DFT-r2SCAN gives amorphous indium gallium oxide (In:Ga = 2:1 in atomic ratio) with interstitial hydrogen (Δμ = 0 relative to ½H₂, E_F = CBM, sample 5 with 180 atoms) (remark: a learned potential made the glass; not checked against measurements; includes a lasting rearrangement of the glass) a formation energy of the charge -1 defect at its most stable site as an OH group with two electrons trapped alongside of 0.77 eV.